Calculated properties

We ran LAK on r2SCAN geometries on an O atom (bonded to 1 In and 3 Zn; 3.32 Å from the defect) at interstitial H (charge +1; as a hydroxyl; nearest metals In at 2.6 Å, In at 2.6 Å, Zn at 2.8 Å, Ga at 3.0 Å and Ga at 3.0 Å) in low-density amorphous InGaZnO4 (5.53 g/cm³) (remark: such values missed their lab check; a learned potential made the glass) and found that its NQCC C_Q for ¹⁷O is 2.87 MHz.